DFT results

With ωB97X-D3(BJ), we obtain for gaseous Zr(iPr)Cl3 (name: trichloro(isopropyl)zirconium) a Zr-C distance (center to ligand) of 2.162 Å, a Zr-Cl distance (center to ligand) of 2.333 Å, a C-Zr-Cl angle of 105 degrees, a smallest Cl-Zr-Cl angle of 113 degrees and a largest Cl-Zr-Cl angle of 114 degrees.
Calculations on gaseous ZrMe3 with PBE0-D3(BJ) yield a Zr-C distance (centre to ligand) of 2.205 Å, an intrinsic atomic orbital charge on the central Zr of 1.16 e and a Bader charge on the central Zr of 1.72 e.
Calculations on gaseous ZrEtCl (name: chloro(ethyl)zirconium) with ωB97X-D3(BJ) (remark: a ground state's spin is unsure) yield a Zr-C distance (center to ligand) of 2.201 Å, a Zr-Cl distance of 2.363 Å and a C-Zr-Cl angle of 127 degrees.
With ωB97X-D3(BJ), we obtain for gaseous ZrMe4⁻ (doublet, anion of: tetramethylzirconium) a Zr-C distance (center to ligand) of 2.312 Å, a smallest C-Zr-C angle of 99 degrees and a largest C-Zr-C angle of 132 degrees.
With ωB97X-D3(BJ), we obtain for gaseous Zr(iPr)(OMe)3 (name: isopropyltrimethoxozirconium) a Zr-C distance (center to ligand) of 2.232 Å, a Zr-O distance (center to ligand) of 1.929 Å, a smallest C-Zr-O angle of 104 degrees, a largest C-Zr-O angle of 105 degrees and a O-Zr-O angle of 114 degrees.